DFT results

formula, functional, remark, "defect segregation energy, E_seg, from the CoSi2 bulk to the boundary (negative for attraction) [eV]"
diffusion of the pair of substitutional Cu and a vacancy on Si sites along the Σ11 (113)[1-10] symmetric tilt grain boundary in fluorite CoSi2, r2SCAN meta-GGA, not checked against measurements, -3.02